Computed values

compound & space group & case & method & sum of Hf atomic spin populations [electrons] & sum of O atomic spin populations [electrons] & sum of Sc atomic spin populations [electrons] & sum of W atomic spin populations [electrons] \\
\hline
monoclinic HfO2 & P21/c & Sc on Hf's site next to W on Hf's site, charge 0, spin 1/2, about C1 symmetry & PBEsol on HSE06 geometries & 0.06 & 0.25 & 0.00 & 0.69 \\